tetragonal CsCaCl3 (cesium calcium chloride) (P4/mbm) by GGA-PBEsol => density 3.031 g/cm³, mean distance to the nearest neighbour 2.873 Å, lattice constant a 7.556 Å, lattice constant c 5.360 Å, mean distance from the Ca site to its 6 nearest neighbours 2.679 Å; vs observed: CsCaCl3 (Pm-3m): density 2.9 g/cm³
orthorhombic Sc2Co5NiB4 (Cmmm) by r²SCAN => density 6.692 g/cm³, mean distance to the nearest neighbour 2.156 Å, lattice constant a 4.884 Å, lattice constant b 8.387 Å, lattice constant c 5.893 Å, mean distance from Co to its 4 nearest neighbours 2.032 Å
orthorhombic Ru3CoNi2 (Pmmm) by GGA-PBEsol => density 11.16 g/cm³, mean distance to the nearest neighbour 2.554 Å, lattice constant a 2.567 Å, lattice constant b 3.611 Å, lattice constant c 7.694 Å, mean distance from the Ru site to its 12 nearest neighbours 2.562 Å
cubic Ir4Sn7Pb (P-43m) by r²SCAN => density 11.43 g/cm³, mean distance to the nearest neighbour 2.746 Å, lattice constant a 6.403 Å, mean distance from Sn to its 4 nearest neighbours 2.762 Å, mean distance from Pb to its 4 nearest neighbours 2.853 Å